Formula	Space group	Case	Theory	Remark	⁶¹Ni quadrupole coupling constant [MHz]
anatase titanium(IV) oxide	#141	Ni substitutional on Ti ($\mathrm{Ni_{Ti}}$), charge +1, spin 1/2, about Cs symmetry, nucleus: Ni with 6 O at 1.84 to 1.88 Å, part of the defect, 1.84 Å from the atom with the most spin	r²SCAN on HSE06 geometries	not checked against measurements; a lower, rearranged state exists	-10.4